Simulation summary

[LDA] AmNTe in P4/nmm, #129: formation energy = -1.19 eV/atom
[B3LYP] Cu₂GaInSe₂Te₂ in C2, #5: calculated direct band gap = 1.185 eV
[HSE06] V4Nb2MoWS16 in Amm2: magnetic moment per atom = 0.17 Bohr magnetons per atom
[HISS] Ti3Pd2PtIn3 in P-62m, +3.6% uniaxial strain along [0001], other dimensions held: density of states within about 0.2 eV of the Fermi energy = 0.267 states/eV per atom, spin polarisation of the electronic states near the Fermi level = -72.22 %, maximum spin magnetic moment on a single atom = 1.093 μB